Calculated properties

[DFT-r2SCAN] Si(111) with an on-top H monolayer (one per top Si) plus an additional 5.2 HF per nm², recoil ejection of H from the surface, momentum imparted along the outward normal to H lying 1.44 Å below the uppermost atom and held to the surface by 1 H-Si bond, 1.15 nm² surface cell at 0 K: d(H–Si) for the bond to the surface before the kick = 1.48 Å, pre-recoil Bader charge Q_B of the H that receives the kick = -0.60 e